Simulation summary

When a Si dangling bond (backed by three Si, a centre of the Pb family) near the interface of Si(001)/SiO<sub>2</sub> interface (0.9 Å into the Si from interface 1, total charge 0, reaction: Si-H + H2O → Si-OH + H2) is calculated with HSE06 hybrid DFT (remark: one path at one site in one model; not checked against measurements), the transition state (TS) energy with the non-interacting neutral passivated defect and H<sub>2</sub>O gas molecule as the reference is 1.73 eV and the relative energy of the final state (zero = neutral passivated site alone + H<sub>2</sub>O gas) is -0.22 eV.